ZnBiI (Cmcm), -1.6% [001] uniaxial strain by rVV10 => strain energy 0.952 meV/atom, uniaxial stress (tension positive) -0.521 GPa
wurtzite zinc(II) oxide, +6.75% [0001]/[1$\bar{1}$00] shear strain by DFT (r2SCAN) => strain energy 6.472 meV/atom, tangential stress 2.534 GPa
aluminum nitride (F$\bar{4}$3m), +3.6% [001]/[110] shear strain by DFT (PBEsol) => strain energy 7.585 meV/atom, tangential stress 6.436 GPa
silver gallium telluride (I$\bar{4}$2d), -0.75% [110] uniaxial strain by MACE-MPA-0 (machine-learned potential) => strain energy 0.221 meV/atom, uniaxial stress (tension positive) -0.297 GPa
WPd$_{2}$ (Immm), +1% (001) biaxial strain by EAM (force field) => strain energy 2.777 meV/atom, average in-plane stress (tensile positive) 2.749 GPa
Cu$_{2}$HgBrCl$_{2}$I (P1), +0.8% (001) biaxial strain by DFT (r2SCAN) => strain energy 0.212 meV/atom, average in-plane stress (tensile positive) 0.156 GPa
Ba$_{3}$Sr$_{4}$O$_{7}$ (Immm), -1.2% [001] uniaxial strain by DFT (PBEsol) => strain energy 0.976 meV/atom, uniaxial stress (tension positive) -1.412 GPa
SnSiO$_{4}$ (Cmmm), ε$_{biax}$ = -4.5% in the (001) plane, all other strains zero by rigid-ion Morse (force field) => strain energy 88.66 meV/atom, average in-plane stress (tensile positive) -34.79 GPa
Sn$_{3}$SiGe$_{4}$ (Amm2), +0.5% (100) biaxial strain by GFN1-xTB (tight binding) => strain energy 0.346 meV/atom, average in-plane stress (tensile positive) 0.473 GPa
InGa$_{2}$AlAs$_{4}$ (Pmm2), +2.4% (100) biaxial strain by SOGGA => strain energy 11.44 meV/atom, average in-plane stress (tensile positive) 3.200 GPa
ZnCdSSe (Cm), -0.5% biaxial strain in the (001) plane by DFT (PBEsol) => strain energy 0.309 meV/atom, average in-plane stress (tensile positive) -0.423 GPa
MgWS4 (P2/c), -4.5% biaxial strain in the (100) plane by DFT-LDA => strain energy 25.64 meV/atom, average in-plane stress (tensile positive) -4.594 GPa
double perovskite strontium aluminum niobate, +3% [111] uniaxial strain by DFT (PBEsol) => strain energy 9.217 meV/atom, uniaxial stress (tension positive) 8.326 GPa
antimony sulfide (P2$_{1}$/c), +1.6% (010) biaxial strain by r²SCAN+D3(BJ) => strain energy 2.795 meV/atom, average in-plane stress (tensile positive) 1.050 GPa
hexagonal boron nitride, +1.5% [1$\bar{1}$00]/[0001] shear strain by r²SCAN+rVV10 => strain energy 0.036 meV/atom, tangential stress 0.091 GPa
hcp Ru (P63/mmc), -2% uniaxial strain along [1-100] by AM05 (remark: doubtful) => strain energy 9.497 meV/atom
B3 beryllium sulphide, +2% (110) biaxial strain by DFT (PBEsol) => strain energy 7.457 meV/atom, average in-plane stress (tensile positive) 4.163 GPa
silicon dioxide (P2$_{1}$/c), -0.8% (001) biaxial strain by PET-OMAD-S (machine-learned potential) => strain energy 0.238 meV/atom, average in-plane stress (tensile positive) -0.249 GPa
zinc metatitanate (P$\bar{1}$), +2% (001) biaxial strain by SevenNet-0 (machine-learned potential) => strain energy 3.991 meV/atom, average in-plane stress (tensile positive) 2.153 GPa
CaF2 (Fm-3m), +1.12% shear strain between [110] and [001] by DFT (PBEsol) => strain energy 0.171 meV/atom, tangential stress 0.368 GPa
InAl2PAs2 (I-4m2), -3% uniaxial strain along [110], other dimensions held by GFN1-xTB (tight binding) => strain energy 5.923 meV/atom, uniaxial stress (tension positive) -2.759 GPa
Tl$_{2}$HgSiSe$_{4}$ (I$\bar{4}$2m), +3.6% [110]/[001] shear strain by DFT-LDA => strain energy 1.005 meV/atom, tangential stress 0.356 GPa
Ga$_{3}$P$_{2}$As (P3m1), -1.5% (0001) biaxial strain by PBEsol+D3(BJ) => strain energy 5.787 meV/atom, average in-plane stress (tensile positive) -3.009 GPa
silicon carbide (P4$_{2}$/mnm), -1% [100] uniaxial strain by DFT (r2SCAN) => strain energy 1.183 meV/atom, uniaxial stress (tension positive) -3.442 GPa
InGeTe$_{2}$ (R$\bar{3}$m), ε$_{biax}$ = +3% in the (0001) plane, all other strains zero by PET-OMAD-S (machine-learned potential) => strain energy 15.55 meV/atom, average in-plane stress (tensile positive) 2.857 GPa
indium(III) oxide (C2/m), -3% [100] uniaxial strain by DFT (r2SCAN) => strain energy 3.889 meV/atom, uniaxial stress (tension positive) -3.347 GPa
2H-tungsten disulphide, +1.2% [0001]/[11$\bar{2}$0] shear strain by rev-vdW-DF2 => strain energy 0.138 meV/atom, tangential stress 0.204 GPa
cubic distrontium silicide, +1.6% (001) biaxial strain by CHGNet 0.3.0 (machine-learned potential) => strain energy 3.475 meV/atom, average in-plane stress (tensile positive) 0.926 GPa
Ga$_{2}$AlN$_{3}$ (I$\bar{4}$m2), -1.5% (110) biaxial strain by DFT (r2SCAN) => strain energy 4.745 meV/atom, average in-plane stress (tensile positive) -4.472 GPa
arsenopyrite-type iridium pernitride, +0.75% [100] uniaxial strain by B3LYP+SOC => strain energy 1.145 meV/atom, uniaxial stress (tension positive) 5.231 GPa
gallium(III) oxide (R3m), ε$_{biax}$ = -1.5% in the (0001) plane, all other strains zero by BEEF-vdW => strain energy 8.084 meV/atom, average in-plane stress (tensile positive) -7.891 GPa
Ba$_{2}$Au$_{4}$ZnGaIn$_{2}$ (C222), +2% (001) biaxial strain by DFT (r2SCAN) => strain energy 2.362 meV/atom, average in-plane stress (tensile positive) 0.784 GPa